[r2SCAN] amorphous In2O3 (a-In2O3), In atom (bonded to 6 O; 3.08 Å from the defect) at an O vacancy with one H 2.8 Å away (charge -1; as H on metal; the missing O was bonded to 4 In; the metals nearest to the vacant site are In at 1.8 Å, In at 2.1 Å, In at 2.1 Å, In at 2.6 Å and In at 3.7 Å) (remark: not checked against measurements; a learned potential made the glass; it may ionize in a larger cell; metals trap two of the electrons, and in HSE06 such forms are almost never as stable as charge +1; without the cell's charged background, about 0.2 eV higher per unit of positive charge; with the core hole its sign may differ): In 1s BE shift (initial state only) vs. mean In BE of the defect-free film = 0.01 eV, In 1s binding energy shift in the initial-state approximation, relative to the same atom without the defect = 0.12 eV
[PBE0-D3(BJ)//ωB97X-D3(BJ)] ligand redistribution NbI5(g) + SiH2Cl2(g) → NbHI4(g) + SiHCl2I(g) (remark: not checked against measurements): Δ_rH(298 K) = 6.1 kJ/mol
[PBEsol] hydroxylated MgO(111) surface (13.1 bridging OH/nm²), band of the antisymmetric N-C stretch of CH3 bonded to N (3 modes per cell) at the reacting site after the step O-H* + Hf(NMe2)4 → O-Hf(NMe2)3* + HNMe2, in-plane cell area of 0.9 nm² (remark: such values missed their lab check in r2SCAN+rVV10; the product may have lower forms): mean harmonic wavenumber weighted by IR intensity = 1166 cm-1
[PBEsol on rescaled r2SCAN geometries] NbSi2 (space group P6222), free-standing 1.76 nm thick (0001) film, 8 atomic layers: electronic density of states at the Fermi energy, N(E_F) = 0.614 states/(eV atom)
[LAK on r2SCAN geometries] amorphous 3:1:1 indium-gallium-zinc oxide, In atom (bonded to 5 O at 2.04 to 2.24 Å), defect-free, melt-quenched sample 5 (remark: such values missed their lab check, which had only other elements; a learned potential made the glass): ¹¹⁵In quadrupolar coupling constant C_Q = 166 MHz
[r2SCAN] Ge (space group Fd-3m), In on Ge's site at the 90° Shockley partial, Burgers vector 1/6⟨112⟩, line along ⟨110⟩, glide plane (111), core structure: glide set, with the double-period reconstruction, one defect per 16.1 Å of line: shortest bond length of In at the dislocation core in the -1 charge state = 2.59 Å, q_Löwdin(In) at the dislocation core, defect charge q = -1 = 0.06 e, distance from the dislocation core center to the most stable site, q = -1 = 4.2 Å, Voronoi excess volume, before segregation, of its most favourable core site at charge -1 = 7.2 %
[DD-PBE0 on HSE06 geometries] hexagonal La2O3 (space group P-3m1), Hf on La's site next to Hf on La's site, charge +1, spin 1/2, about C1 symmetry, nucleus: Hf with 6 O at 2.10 to 2.15 Å, part of the defect, 3.96 Å from the atom with the most spin (remark: this charge is never the stable one): spin-up minus spin-down electron count in the atom's Voronoi cell = 0.005 electrons
[binary-encounter-Bethe (BEB) theory on G0W0 levels//ωB97X-D3(BJ)] gaseous Ru(C6H6)(chd), name: (benzene)(1,3-cyclohexadiene)ruthenium (remark: not checked against measurements): 8 eV total electron ionisation (EI) cross-section = 0.535 Å², 10 eV total electron ionisation (EI) cross-section = 2.42 Å², 12 eV total electron ionisation (EI) cross-section = 4.81 Å², 15 eV total electron ionisation (EI) cross-section = 9.50 Å², 20 eV total electron ionisation (EI) cross-section = 17.7 Å², 30 eV total electron ionisation (EI) cross-section = 29.1 Å²
[optB86b-vdW on r2SCAN geometries] IrAl (space group Pm-3m), Li migration by the vacancy mechanism, on Ir's site, paired with a vacancy of Ir (remark: the same calculation in r2SCAN missed its lab check; may not be converged with the cell's size; an upper bound): Q at fixed vacancy concentration = 4.47 eV
[TASK] H_i near the a-Al2O3/1L-MoS2 interface, 0.4 Å deep on the ML MoS2 side of interface 2, +1 charge state bonded to 1 O, -1 charge state bonded to 1 Al (remark: one site in one model; one charge is only metastable; its depth differs with its charge; the same calculation in HSE06 missed its lab check): energy separation from the monolayer MoS2 VBM up to the (+1/0) transition level = 3.25 eV
[B3LYP-D4/C-PCM] Ge-Ge scission by OH⁻(aq) (Ge model cluster: GeH2(GeH3)-GeH3), without additional explicit water molecules, etchant 1 mol L⁻¹, associative route (remark: this method missed its lab check; with so few waters the barrier may be far off; ωB97M-V's barriers for Ge and SiGe are far above those from measured etch rates): G(top) − G(bottom) at 25 °C for the two points that set the ωB97M-V barrier = 71.8 kJ/mol
[RPBE//rev-vdW-DF2] the reaction Cu(Me-amd)* → Cu(CH3NC(CH3)NCH2)* + H* on Al-terminated θ-CuAl2(001) precovered with 2.2 Me-amd per nm², 1.83 nm² cell, Me-amd: N,N'-dimethylacetamidinate (remark: the surface itself rearranges; it may split as it lands; the layer has a lower arrangement that the search missed; the layer rearranges into a higher form than its reference, and a lower one may exist): E_TS − E_IS, with the adsorbed reactant as initial state = 1.55 eV
[r2SCAN+rVV10] non-crystalline TeO2, reaction Te-O + H2O → Te-OH + H-O of one molecule with one Te-O bond, in the product structure for one 2.11 Å bond of the attacked TeO4 unit, selected for low transition-state energy, the leaving O bridging 2 Te at an angle of 125° (remark: a learned potential made the glass; other bonds change too): Te–O distance (attacked atom to leaving atom) = 3.40 Å, distance between the attacked Te and the O of the molecule = 2.21 Å, distance between the O of the molecule and the transferred H = 1.71 Å, distance of the transferred hydrogen atom from the leaving oxygen atom = 1.00 Å
[LAK on r2SCAN geometries] amorphous In-Ga-Zn oxide (In:Ga:Zn = 1:4:1), O atom (bonded to 1 In and 2 Ga; 3.87 Å from the defect) at an O vacancy (charge 0; the missing O was bonded to 1 In and 2 Ga; nearest metals Ga at 1.8 Å, In at 1.8 Å, Ga at 2.6 Å, Ga at 3.3 Å and Ga at 3.3 Å) (remark: such values missed their lab check; a learned potential made the glass): ¹⁷O quadrupole coupling C_Q (eQV_zz/h) = 5.37 MHz
[DD-r2SCAN] zinc-blende GaAs (space group F-43m), Sn on Ga's site next to a vacancy of As, net spin 0 μB at charge 0 and 1 μB at charge -1 (remark: the same atoms are lower as another defect): charge-state transition level (0/-) referenced to the VBM = 1.04 eV, charge-state transition level (0/-) under the CBM = 0.30 eV
[HSE06] ordered Hf0.5Zr0.5O2 (space group Pc, No. 7), gallium at the hafnium position complexed with fluorine at the oxygen position, polar orthorhombic phase, Hf and Zr in alternate (001) planes, charge -1, spin 1/2, on the O site with 2 Hf and 1 Zr at a mean 2.11 Å, about C1 symmetry, nucleus: Hf with 7 O at 2.04 to 2.26 Å, 3.5 Å from the atom with the most spin (remark: this charge is never the stable one; the isotropic part lacks core polarization): ¹⁷⁷Hf HFC principal value A_ii (lowest in magnitude) = 5.09 MHz, hafnium-177 hyperfine interaction tensor eigenvalue with the middle absolute value = 5.67 MHz, largest-magnitude principal value of the ¹⁷⁷Hf hyperfine tensor = 7.09 MHz